r²SCAN predicts that a (0001)-oriented Cr3Fe surface (R-3m, no. 166) (6.4-Å-thick slab) (remark: doubtful) has an E_surf of 2.58 J m-2. r²SCAN+D3(BJ) predicts that a Sb-for-Se substitution in AgNbO7Se2 (Cmcm, no. 63) (site fraction 1/8) has a total magnetization of the cell of 1 μ_B and a largest atomic spin magnetic moment of 0.249 μ_B. HISS predicts that Ba2Cu2SSe2 (C2/m) has a computed maximum gap around the Fermi energy of 2.320 eV and a computed HOMO-LUMO energy gap ΔEHL of 2.320 eV. HSE06 predicts that a neutral Pt vacancy (next to 2 Au and 10 Pt) in AuPt3 (Pmmm, no. 47) (supercell of 32 atoms) has a mean density of states in a window of roughly ±0.4 eV centred on EF of 0.820 states/eV per atom.